Computed values

PBEsol+D3 gives a nanosheet of InSe (space group R3m) (N = 3 layers) a me* of 0.13 m0.
DFT (r2SCAN) predicts that fluorite CdF2 (space group Fm-3m) has a me* of 0.41 m0. Measurements on it find an electron mass of 0.4 m_e.
GFN1-xTB (tight binding) predicts that Mo3SeS5 (space group Cm) (remark: doubtful: it relaxed to a cell whose proportions differ from the given one's by over 8%) has a me* of 0.84 m0.
DFT (r2SCAN) predicts that ZrPtS4 (space group Imma) has a me* of 0.41 m0.
DFT (LDA) gives Cd3Hg3Be2Zn4S12 (space group Cm) a me* of 0.11 m0.
r2SCAN+rVV10 predicts that GeBiSbTe4 (space group R3m) has a me* of 0.16 m0.
GLLB-SC predicts that a nanosheet of HfS3 (space group P2_1/m) (number of layers: 1) has a me* of 0.44 m0.
PBE+D3(BJ) predicts that a nanosheet of chloromagnesite (MgCl2) (N = 2 layers) has a me* of 0.38 m0.